First-principles data

H interstitial near the SiO₂–Si(110) interface, bonded to 1 O (charge +1) or 1 Si (charge -1), 0.0 Å into Si from interface 2 by HSE06 hybrid DFT (remark: one site in one model; its depth differs with its charge; this method missed its lab check) -> thermodynamic charge-state transition energy (+1/-1) from the top of the silicon valence band 0.85 eV, (+1/-1) charge transition level below the CBM of Si 0.27 eV, defect level (+1/-1) above E_V of a-SiO₂ 4.45 eV, E_CBM(a-SiO₂) − ε(+1/-1) 3.02 eV